Computed values

alpha-Al2O3 (space group R-3c), Ca on Al's site next to interstitial H, charge +1, spin 1/2, about C1 symmetry, nucleus: Al with 6 O at 1.79 to 2.24 Å, 2.24 Å from the atom with the most spin; r2SCAN on HSE06 geometries; quadrupole coupling constant CQ(²⁷Al): -7.58 MHz; spin density integrated over the atom's Voronoi cell: -0.005 electrons